DFT results

[rMS-RPBEl] monoclinic ZrO2 (P21/c): energy relative to the P42/nmc structure = -34.75 meV/atom